DFT results

1. NaYAgIn, thin (110)-oriented layer, thickness ≈ 8 Å, Cd substituted for the outermost In: DFT (r2SCAN) work function 3.2 eV